Calculated properties

vdW-DF2 run on tetragonal V₅MoFe₄ (P4/mmm), (1 1 0) surface plane, 4.1-Å-thick slab (remark: doubtful: it includes the strain energy of another functional's geometry) finished: surface energy σ = 2.00 J/m²
HSE run on rhombohedral Au₂Cu₃ (R-3m), (0001) surface plane, 10.7-Å-thick slab (remark: doubtful: it includes the strain energy of another functional's geometry) finished: surface energy σ = 1.22 J/m² [measured: Cu0.6Au0.4 (alloy): mean surface energy = 0.93 J/m² (1123 K)]